Calculated properties

r2SCAN meta-GGA predicts that rhombohedral SbBS (R3̄m) (remark: doubtful: it includes the strain energy of another functional's geometry) has a heat of formation of 0.47 eV atom⁻¹.